First-principles data

When NiAgTe₂ (R3̄m) is calculated with r2SCAN, the colour CIELAB (L*) is 77, the colour CIELAB (a*) is 7, the colour CIELAB (b*) is 5 and the colour CIELAB (C*) is 8.
We ran r2SCAN on BaAgGa11 (C2/m) and found that its colour CIELAB (L*) is 92, its colour CIELAB (a*) is 0.00, its colour CIELAB (b*) is -1 and its colour CIELAB (C*) is 1.
When GeSiSe₃ (P3̄1m) is calculated with r²SCAN+rVV10, the colour CIELAB (L*) is 65, the colour CIELAB (a*) is -1, the colour CIELAB (b*) is 4 and the colour CIELAB (C*) is 4.
We ran r2SCAN on U2PS (R-3m) and found that its colour CIELAB (L*) is 63, its colour CIELAB (a*) is 6, its colour CIELAB (b*) is 3 and its colour CIELAB (C*) is 7.
We ran r2SCAN on Sn₄IrRh₃Ca₂ (P4̄m2) and found that its colour CIELAB (L*) is 79, its colour CIELAB (a*) is 2, its colour CIELAB (b*) is 8 and its colour CIELAB (C*) is 8.
We ran r2SCAN on SnCuPd₆ (P4/mmm) and found that its colour CIELAB (L*) is 83, its colour CIELAB (a*) is -1, its colour CIELAB (b*) is 5 and its colour CIELAB (C*) is 5.
We ran r2SCAN on GaSc₄O (Cmcm) and found that its colour CIELAB (L*) is 76, its colour CIELAB (a*) is 1, its colour CIELAB (b*) is 3 and its colour CIELAB (C*) is 3.
We ran r2SCAN on Cu₃RhCa₄ (Pmm2) and found that its colour CIELAB (L*) is 80, its colour CIELAB (a*) is -2, its colour CIELAB (b*) is 7 and its colour CIELAB (C*) is 8.
When Ca2CuZn4Si3 (P-4m2) is calculated with r2SCAN, the colour CIELAB (L*) is 74, the colour CIELAB (a*) is -2, the colour CIELAB (b*) is -4 and the colour CIELAB (C*) is 4.
When RuMo (C2/m) is calculated with r2SCAN, the colour CIELAB (L*) is 85, the colour CIELAB (a*) is 1, the colour CIELAB (b*) is 1 and the colour CIELAB (C*) is 2.
We ran r2SCAN on Ba2Ag4ZnIn3 (P-4m2) and found that its colour CIELAB (L*) is 86, its colour CIELAB (a*) is -4, its colour CIELAB (b*) is 5 and its colour CIELAB (C*) is 7.
When GaNi₅Mg₂B₂ (P4/mbm) is calculated with r2SCAN, the colour CIELAB (L*) is 78, the colour CIELAB (a*) is 0.00, the colour CIELAB (b*) is 7 and the colour CIELAB (C*) is 7.
When Sn₆PdBa₂ (P3̄m1) is calculated with r2SCAN, the colour CIELAB (L*) is 81, the colour CIELAB (a*) is 1, the colour CIELAB (b*) is 1 and the colour CIELAB (C*) is 1.
We ran r2SCAN on ZrHfSi₂ (P2₁/m) and found that its colour CIELAB (L*) is 75, its colour CIELAB (a*) is 2, its colour CIELAB (b*) is 5 and its colour CIELAB (C*) is 6.
We ran r2SCAN on Zr₂Hf₇Sc (Cmmm) and found that its colour CIELAB (L*) is 79, its colour CIELAB (a*) is 0.00, its colour CIELAB (b*) is 3 and its colour CIELAB (C*) is 3.
We ran r2SCAN on V3Ir4Al8 (Pm-3m) and found that its colour CIELAB (L*) is 71, its colour CIELAB (a*) is 6, its colour CIELAB (b*) is 1 and its colour CIELAB (C*) is 6.
We ran r2SCAN on Ru₂SrSi₂ (I4/mmm) and found that its colour CIELAB (L*) is 69, its colour CIELAB (a*) is -1, its colour CIELAB (b*) is 1 and its colour CIELAB (C*) is 1.
When LaCoAl (P21/c) is calculated with r2SCAN, the colour CIELAB (L*) is 75, the colour CIELAB (a*) is 0.00, the colour CIELAB (b*) is 1 and the colour CIELAB (C*) is 1.
We ran r2SCAN on Pb₂Rh₃Se₂ (R3̄m) and found that its colour CIELAB (L*) is 73, its colour CIELAB (a*) is 2, its colour CIELAB (b*) is -2 and its colour CIELAB (C*) is 3.
When Au₂Ca₃Si₃ (Cmcm) is calculated with r2SCAN, the colour CIELAB (L*) is 75, the colour CIELAB (a*) is -3, the colour CIELAB (b*) is 2 and the colour CIELAB (C*) is 4.
We ran r2SCAN on PdAg2Zn5 (I4/mmm) and found that its colour CIELAB (L*) is 85, its colour CIELAB (a*) is 1, its colour CIELAB (b*) is 5 and its colour CIELAB (C*) is 5.
We ran r2SCAN on V5Mo4 (I4/mmm) and found that its colour CIELAB (L*) is 82, its colour CIELAB (a*) is -2, its colour CIELAB (b*) is 2 and its colour CIELAB (C*) is 3.
We ran r2SCAN on Ag8AuZn2 (C2/m) and found that its colour CIELAB (L*) is 96, its colour CIELAB (a*) is -6, its colour CIELAB (b*) is 17 and its colour CIELAB (C*) is 18.
When Ga₄InAg₃Ca₂ (P4̄m2) is calculated with r2SCAN, the colour CIELAB (L*) is 80, the colour CIELAB (a*) is 4, the colour CIELAB (b*) is 7 and the colour CIELAB (C*) is 8.